Computed values

Compound	Symmetry	Functional	Remark	Result
RbAuICl	R3m, No. 160	r2SCAN	-	m_h* (harmonic average over directions) 1.735 m₀
GaAl2As3 (gallium aluminum arsenide)	P31m, No. 157	PBEsol+D3	-	m_h* (harmonic average over directions) 0.214 m₀
RbLiZnSe2	I-4m2	PBEsol	doubtful	m_h* (harmonic average over directions) 0.535 m₀
La2InS4Cl	C2/m, No. 12	PBEsol	-	m_h* (harmonic average over directions) 0.480 m₀; Voigt–Reuss–Hill shear modulus 33.13 GPa; aggregate Young's modulus Y (VRH) 85.85 GPa; max. Γ phonon freq. (computed cell) 283.4 1/cm; Poisson's ratio from the Hill-averaged bulk and shear moduli 0.296; isotropic aggregate V_P 4.739 km/s
ScZn3InO6 (scandium zinc indium oxide)	R3m, No. 160	r2SCAN+rVV10	-	m_h* (harmonic average over directions) 1.121 m₀
OsRuSb4	P2/m	r2SCAN	doubtful: the gap is so narrow that the bands may be inverted	m_h* (harmonic average over directions) 0.366 m₀
ZrPbPtS6 (zirconium lead platinum sulfide)	P3m1, No. 156	r2SCAN+rVV10	-	m_h* (harmonic average over directions) 1.923 m₀
KAuSe2O8	P-1, No. 2	r2SCAN	doubtful	m_h* (harmonic average over directions) 4.403 m₀
MgAl2SeS2Te	P1, No. 1	r2SCAN	doubtful	m_h* (harmonic average over directions) 1.097 m₀
InGa3SbAs3	Pm	TASK	-	m_h* (harmonic average over directions) 0.107 m₀
MgSb2F8	C2/m, No. 12	rVV10	-	m_h* (harmonic average over directions) 2.017 m₀; Voigt–Reuss–Hill shear modulus 18.20 GPa; aggregate Young's modulus Y (VRH) 48.67 GPa; Poisson's ratio from the Hill-averaged bulk and shear moduli 0.337
RaMgBiH	P3m1	r2SCAN+SOC	-	m_h* (harmonic average over directions) 0.247 m₀
MgLu2GeO6	R3, No. 146	r2SCAN	doubtful: two programs disagree under PBEsol	m_h* (harmonic average over directions) 2.194 m₀
SrB2SiO6	R-3, No. 148	r2SCAN	doubtful	m_h* (harmonic average over directions) 2.377 m₀
Cs2GaScO4 (cesium gallium scandium oxide)	P2/m, No. 10	r2SCAN	-	m_h* (harmonic average over directions) 1.002 m₀
Al2TeS4	C2/m, No. 12	rVV10	-	m_h* (harmonic average over directions) 0.958 m₀; Voigt–Reuss–Hill shear modulus 13.27 GPa; aggregate Young's modulus Y (VRH) 33.05 GPa; Poisson's ratio from the Hill-averaged bulk and shear moduli 0.245
AlInGa2As3Sb	Amm2, No. 38	HSE06	-	m_h* (harmonic average over directions) 0.113 m₀
ScAl2GaN4 (scandium aluminum gallium nitride)	Pmm2, No. 25	r2SCAN	doubtful	m_h* (harmonic average over directions) 0.893 m₀
Ca2ZnO3 (calcium zinc oxide)	C2/m, No. 12	HSE06	doubtful	m_h* (harmonic average over directions) 1.556 m₀
ordered Zn0.75Cd0.25At2	P-3m1, No. 164	r2SCAN+D3(BJ)	-	m_h* (harmonic average over directions) 0.504 m₀; max. Γ phonon freq. (computed cell) 141.6 1/cm; excess enthalpy over a mechanical mixture of P-3m1 CdAt2 and P-3m1 ZnAt2 6.553 meV atom⁻¹
LuLiSTe	R-3m, No. 166	TASK	-	m_h* (harmonic average over directions) 0.718 m₀
Cs2TlCl3 (cesium thallium chloride)	Immm, No. 71	r2SCAN+SOC	doubtful	m_h* (harmonic average over directions) 1.456 m₀
MgCdZn4S6 (magnesium cadmium zinc sulfide)	Pmm2, No. 25	PBEsol	-	m_h* (harmonic average over directions) 0.477 m₀; Voigt–Reuss–Hill shear modulus 27.12 GPa; aggregate Young's modulus Y (VRH) 72.23 GPa; Poisson's ratio from the Hill-averaged bulk and shear moduli 0.332; isotropic aggregate V_P 5.211 km/s
KNaLiVTe4	I-4, No. 82	MVS	-	m_h* (harmonic average over directions) 1.196 m₀
HfTi2SiC4	P3m1, No. 156	r2SCAN	doubtful: two programs disagree under PBEsol	m_h* (harmonic average over directions) 1.180 m₀
NaKInGaF6	F-43m, No. 216	r2SCAN	doubtful: two programs disagree under PBEsol	m_h* (harmonic average over directions) 1.463 m₀
Ba3Be3As2PH3	R3	r2SCAN	-	m_h* (harmonic average over directions) 1.115 m₀; max. Γ phonon freq. (computed cell) 1522 1/cm; excess enthalpy over a mechanical mixture of P3m1 BaBePH and P3m1 BaBeAsH -0.166 meV atom⁻¹
La4O4BrClI2	I4mm, No. 107	r2SCAN	doubtful: it relaxed to a cell whose proportions differ from the given one's by over 8%	m_h* (harmonic average over directions) 0.794 m₀; max. Γ phonon freq. (computed cell) 531.2 1/cm; excess enthalpy over a mechanical mixture of P4mm La2O2ClI and P4mm La2O2BrI 2.464 meV atom⁻¹
In2SiO5	Cmcm, No. 63	PBEsol	-	m_h* (harmonic average over directions) 1.648 m₀
K6OPo2	P-3m1, No. 164	r2SCAN	-	m_h* (harmonic average over directions) 0.948 m₀
Ba2SnS4 (barium tin sulfide)	Ama2, No. 40	PBEsol	-	m_h* (harmonic average over directions) 0.758 m₀; Voigt–Reuss–Hill shear modulus 15.05 GPa; aggregate Young's modulus Y (VRH) 38.94 GPa; Poisson's ratio from the Hill-averaged bulk and shear moduli 0.293; isotropic aggregate V_P 3.491 km/s
ordered Ba0.75Ca0.25S	Cmmm, No. 65	mBEEF	-	m_h* (harmonic average over directions) 0.671 m₀